DFT results

tetragonal AgSnBSe4 (I-4) was studied in GW (G₀W₀@r²SCAN), where its theoretical bandgap energy equals 2.15 eV.
Measurements on PtSe2 (1T, P-3m1) find a band gap of 0.62 eV (film, bilayer, scanning tunneling spectroscopy). Within HSE06, cubic platinum diselenide (Fd-3m) is found to have a theoretical bandgap energy of 1.30 eV.